Computed values

Sc2RhZn [Fm-3m], (110) surface, 11.5 Å film / WC / workfunction: 3.7 eV
Mg$_{4}$La$_{2}$PtPd [Amm2, #38], (010) facet, 8.5 Å film / r2SCAN meta-GGA / workfunction: 3.2 eV
Hf3O [P6322], (11-20) surface, 13.8 Å film / r2SCAN+D3(BJ) / workfunction: 3.4 eV
CaPd2Sb [Pnma], (001) surface, 9.1 Å film / r2SCAN meta-GGA / workfunction: 3.9 eV
Sr$_{2}$CaAu [Pnma, #62], (010) facet, 10.3 Å film / r2SCAN+D3(BJ) / workfunction: 2.6 eV
Pd$_{6}$Ge$_{2}$As [P-62m, #189], (10-10) facet, 5.9 Å film / DFT (PBEsol) / workfunction: 4.7 eV
Mn2Zn5 [C2/c], (100) surface, 11.7 Å film / r2SCAN+rVV10 (remark: not the ground state) / workfunction: 4.4 eV
rubidium copper trichloride [I4/mcm, #140], (100) facet, 10.5 Å film / DFT (PBEsol) / workfunction: 6.3 eV
MgHf$_{5}$Ir$_{6}$ [Immm, #71], (001) facet, 13.0 Å film / r2SCAN meta-GGA / workfunction: 4.5 eV
Hf$_{2}$Se$_{3}$ [C2/c, #15], (010) facet, 22.3 Å film / v2-sregTM / workfunction: 4.0 eV
HfTiNb$_{2}$Ge$_{2}$ [I4mm, #107], (100) facet, 5.7 Å film / r2SCAN meta-GGA / workfunction: 4.0 eV
V$_{4}$Mo$_{5}$ [I4/mmm, #139], (100) facet, 9.1 Å film / SCAN+rVV10 / workfunction: 3.9 eV
LaScRhSi$_{2}$ [I-4m2, #119], (100) facet, 4.2 Å film / HSE06 hybrid DFT / workfunction: 2.6 eV
Y$_{3}$Ni$_{2}$Si$_{2}$ [Immm, #71], (010) facet, 10.1 Å film / DFT-LDA / workfunction: 3.8 eV
MnFeAl$_{2}$ [I-4m2, #119], (100) facet, 5.4 Å film / TASK / workfunction: 4.2 eV
Pt$_{2}$CuZn [I4/mmm, #139], (100) facet, 5.9 Å film / r2SCAN+SOC / workfunction: 5.1 eV